Crystal, System, Functional, Remark, "Energy difference from the polar Pca2_1 film, E − E_film(Pca2_1) [meV per formula unit]"
"antipolar orthorhombic (Pbca) ZrO₂ doped with 3.12 cat.% Sr, charge-compensated by oxygen vacancies on 1.56% of the O sites", "Zr₃₁SrO₆₃ SQS supercell, one configuration, matched to the polar phase's (001) plane at +1% biaxial strain, own lowest-energy orientation", GGA-PBEsol, not checked against measurements, -14.7
monoclinic P21/c Hf₀.₅Zr₀.₅O₂ with 6.25% cation-site Al doping and 1.56% of O sites vacant for charge compensation, "Hf₁₅Zr₁₅Al₂O₆₃ SQS supercell, one configuration, matched to the polar phase's (001) plane at -1% biaxial strain, own lowest-energy orientation", r2SCAN+rVV10, not checked against measurements, -22.9
tetragonal polymorph of ZrO₂ (P42/nmc) with cerium replacing 6.25% of the host cations, "Zr₃₀Ce₂O₆₄ SQS supercell, one configuration, matched to the polar phase's (111) plane at -2% biaxial strain, own lowest-energy orientation", GGA-PBEsol, the same calculation in r2SCAN+rVV10 missed its lab check, -2.6
"vacancy-compensated Gd-doped Pca2₁ Hf₀.₅Zr₀.₅O₂, Gd on 6.25% of cation sites and vacancies on 1.56% of O sites", "Hf₁₅Zr₁₅Gd₂O₆₃ SQS supercell, one configuration, matched to the polar phase's (001) plane at -1% biaxial strain, own lowest-energy orientation", LDA, not checked against measurements, 0.0
non-polar Pbcn phase of HfO₂ with 6.25% of the cations replaced by Ce, "Hf₃₀Ce₂O₆₄ SQS supercell, one configuration, matched to the polar phase's (001) plane at 0% biaxial strain, own lowest-energy orientation", HSE06 on r2SCAN+rVV10 geometries, not checked against measurements, 10.2
"cerium-doped Hf₀.₅Zr₀.₅O₂ in the polar Pca2_1 phase, Ce on 6.25% of cation sites", "Hf₁₅Zr₁₅Ce₂O₆₄ SQS supercell, one configuration, matched to the polar phase's (001) plane at -1% biaxial strain, own lowest-energy orientation", HSE06 on r2SCAN+rVV10 geometries, not checked against measurements, 0.0
"vacancy-compensated Ga-doped Pca2₁ Hf₀.₅Zr₀.₅O₂, Ga on 6.25% of cation sites and vacancies on 1.56% of O sites", "Hf₁₅Zr₁₅Ga₂O₆₃ SQS supercell, one configuration, matched to the polar phase's (001) plane at -1% biaxial strain, own lowest-energy orientation", LDA, not checked against measurements, 0.0
antipolar orthorhombic (Pbca) HfO2 with Mg on 3.12% of the cation sites and compensating vacancies on 1.56% of the O sites, "clamped to the polar phase's (001) plane at +1% biaxial strain, in its own lowest orientation, one quasi-random Hf31MgO63 cell", LDA, not checked against measurements, -20.2
antipolar orthorhombic (Pbca) HfO2, "clamped to the polar phase's (101) plane at -1% biaxial strain, in its own lowest orientation", GGA-PBEsol, not checked against measurements, -20.6
"antipolar orthorhombic (Pbca) Hf₀.₅Zr₀.₅O₂ doped with 6.25 cat.% Sc, charge-compensated by oxygen vacancies on 1.56% of the O sites", "Hf₁₅Zr₁₅Sc₂O₆₃ SQS supercell, one configuration, matched to the polar phase's (001) plane at +3% biaxial strain, own lowest-energy orientation", HSE06 on r2SCAN+rVV10 geometries, not checked against measurements, -14.9
"antipolar orthorhombic (Pbca) ZrO₂ doped with 6.25 cat.% Gd, charge-compensated by oxygen vacancies on 1.56% of the O sites", "Zr₃₀Gd₂O₆₃ SQS supercell, one configuration, matched to the polar phase's (111) plane at 0% biaxial strain, own lowest-energy orientation", r2SCAN+rVV10, not checked against measurements, -7.9
monoclinic P21/c HfO₂ with 6.25% cation-site Al doping and 1.56% of O sites vacant for charge compensation, "Hf₃₀Al₂O₆₃ SQS supercell, one configuration, matched to the polar phase's (001) plane at -1% biaxial strain, own lowest-energy orientation", HSE06 on r2SCAN+rVV10 geometries, not checked against measurements, -51.1
monoclinic P21/c ZrO₂ with 6.25% cation-site Y doping and 1.56% of O sites vacant for charge compensation, "Zr₃₀Y₂O₆₃ SQS supercell, one configuration, matched to the polar phase's (111) plane at +2% biaxial strain, own lowest-energy orientation", HSE06 on r2SCAN+rVV10 geometries, not checked against measurements, -4.8
polar orthorhombic (Pca21) ZrO2 with Ba on 3.12% of the cation sites and compensating vacancies on 1.56% of the O sites, "clamped to the polar phase's (001) plane at +2% biaxial strain, in its own lowest orientation, one quasi-random Zr31BaO63 cell", r2SCAN+rVV10, not checked against measurements, -15.2
polar o-phase of ZrO₂ (Pca2₁), "polar-phase (111) in-plane lattice, ε_∥ = -2%, this phase in its lowest-energy epitaxial orientation", LDA, not checked against measurements, -0.3
P21/c monoclinic phase of Hf₀.₅Zr₀.₅O₂ with Ti dopants occupying 6.25% of cation sites, "Hf₁₅Zr₁₅Ti₂O₆₄ SQS supercell, one configuration, matched to the polar phase's (111) plane at -2% biaxial strain, own lowest-energy orientation", HSE06 on r2SCAN+rVV10 geometries, not checked against measurements; the monoclinic phase is strongly distorted, -38.0
tetragonal P42/nmc Hf₀.₅Zr₀.₅O₂ with Y substituting 6.25% of the cation sites and charge-compensating vacancies on 1.56% of the O sites, "Hf₁₅Zr₁₅Y₂O₆₃ SQS supercell, one configuration, matched to the polar phase's (001) plane at 0% biaxial strain, own lowest-energy orientation", GGA-PBEsol, "the same calculation in r2SCAN+rVV10 missed its lab check; the tetragonal cell is distorted, and is tetragonal only on average", 26.7
non-polar Pbcn phase of HfO₂ with 6.25% of the cations replaced by Ti, "Hf₃₀Ti₂O₆₄ SQS supercell, one configuration, matched to the polar phase's (111) plane at +2% biaxial strain, own lowest-energy orientation", HSE06 on r2SCAN+rVV10 geometries, not checked against measurements, -8.9
polar orthorhombic (Pca21) Hf0.5Zr0.5O2, "clamped to the polar phase's (001) plane at -1% biaxial strain, in its own lowest orientation, one quasi-random Hf16Zr16O64 cell", GGA-PBEsol, not checked against measurements, 0.0
tetragonal P42/nmc Hf₀.₅Zr₀.₅O₂ with Ca substituting 3.12% of the cation sites and charge-compensating vacancies on 1.56% of the O sites, "Zr₁₆Hf₁₅CaO₆₃ SQS supercell, one configuration, matched to the polar phase's (001) plane at 0% biaxial strain, own lowest-energy orientation", GGA-PBEsol, the same calculation in r2SCAN+rVV10 missed its lab check, 41.0
tetragonal P42/nmc Hf₀.₅Zr₀.₅O₂ with La substituting 6.25% of the cation sites and charge-compensating vacancies on 1.56% of the O sites, "Hf₁₅Zr₁₅La₂O₆₃ SQS supercell, one configuration, matched to the polar phase's (001) plane at -2% biaxial strain, own lowest-energy orientation", LDA, the same calculation in r2SCAN+rVV10 missed its lab check, -0.2
"antipolar orthorhombic (Pbca) HfO₂ doped with 3.12 cat.% Ca, charge-compensated by oxygen vacancies on 1.56% of the O sites", "Hf₃₁CaO₆₃ SQS supercell, one configuration, matched to the polar phase's (111) plane at -1% biaxial strain, own lowest-energy orientation", HSE06 on r2SCAN+rVV10 geometries, not checked against measurements, -16.8
antipolar orthorhombic (Pbca) HfO2 with Sr on 3.12% of the cation sites and compensating vacancies on 1.56% of the O sites, "clamped to the polar phase's (001) plane at -3% biaxial strain, in its own lowest orientation, one quasi-random Hf31SrO63 cell", LDA, not checked against measurements, -91.2
tetragonal P42/nmc ZrO₂ with Sc substituting 6.25% of the cation sites and charge-compensating vacancies on 1.56% of the O sites, "Zr₃₀Sc₂O₆₃ SQS supercell, one configuration, matched to the polar phase's (001) plane at -3% biaxial strain, own lowest-energy orientation", GGA-PBEsol, the same calculation in r2SCAN+rVV10 missed its lab check, -26.4